PBEsol+D3(BJ) run on Be2HgZnSe4 (Cm, monoclinic), (010) facet, 3.9 Å film finished: electron affinity = 3.33 eV
rSCAN run on ordered Ga0.5Al0.5Se, two-dimensional crystal (remark: doubtful) finished: electron affinity = 3.40 eV
HSE06+D3(BJ) run on MoReS4 (Cm), sheet, 2 layers (remark: doubtful) finished: electron affinity = 4.30 eV
rVV10 run on HfSn2S3Se3 (R3, rhombohedral), two-dimensional crystal, 3 layers (remark: doubtful) finished: electron affinity = 5.80 eV
DFT-PBEsol run on Hf2ZrS4Se2, two-dimensional crystal finished: electron affinity = 5.17 eV
DFT-PBEsol run on GaAlBAs3 (Cm, monoclinic), (010) facet, 9.4 Å film finished: electron affinity = 4.44 eV
HISS run on In2Ga2Se5Te (Cm, monoclinic), two-dimensional crystal, 1 layer (remark: doubtful) finished: electron affinity = 4.98 eV
hybrid DFT (HSE06) run on Cd5ZnS2Se4 (P31m), (10-10) surface, 18.9 Å film finished: electron affinity = 4.17 eV
r2SCAN+D3(BJ)-ATM run on HfSn4S9Se (Cm, monoclinic), two-dimensional crystal, 1 layer finished: electron affinity = 5.59 eV
HSEsol run on tetragonal rutile SnO2, (101) facet, 8.0 Å film finished: electron affinity = 6.10 eV; vs observed: SnO2 (P42/mnm): electron affinity = 4.45 eV
r2SCAN+D3(BJ) run on CuSbS (Pnma, orthorhombic), (010) facet, 5.9 Å film finished: electron affinity = 4.40 eV
hybrid DFT (HSE06) run on SrPuO4 (R-3m), (11-20) surface, 3.9 Å film finished: electron affinity = 3.03 eV
WC run on ZrGeO4 (P2_1/c, monoclinic), (010) facet, 7.0 Å film finished: electron affinity = 4.62 eV
r2SCAN-L run on Cs2SiH2F4 (C2/m, monoclinic), (010) facet, 11.8 Å film finished: electron affinity = 1.16 eV
MS-B86bl run on GaAl2N3 (Cc), (010) surface, 14.1 Å film finished: electron affinity = 2.88 eV
DFT (LDA) run on tetragonal YNbO4 (I41/a), (001) surface, 8.2 Å film finished: electron affinity = 3.79 eV
DFT-PBEsol run on RbNa2AuO2 (Pnnm, orthorhombic), (010) facet, 10.1 Å film finished: electron affinity = 0.99 eV
DFT (r2SCAN) run on SrSiAs2, (110) slab, about 10 Å thick (on the ordered crystal's own axes), with P for the outermost As finished: electron affinity = 2.90 eV
DFT (r2SCAN) run on TlInF3 (I4/mmm), (100) surface, 8.6 Å film finished: electron affinity = 2.95 eV
hybrid DFT (HSE06) run on Rb2NaLaF6 (I4/m, tetragonal), (100) facet, 9.5 Å film finished: electron affinity = 1.36 eV
HISS run on CaPS3 (R-3, rhombohedral), two-dimensional crystal, 3 layers finished: electron affinity = 3.53 eV
DFT (r2SCAN) run on Fr2NaInF6 (Fm-3m, cubic), (110) facet, 6.4 Å film finished: electron affinity = 1.97 eV
HISS run on SrCuNiF6 (C2), (100) surface, 5.4 Å film finished: electron affinity = 3.52 eV
DFT (r2SCAN) run on InGa3AlSb5 (Cm), (010) surface, 6.6 Å film finished: electron affinity = 4.55 eV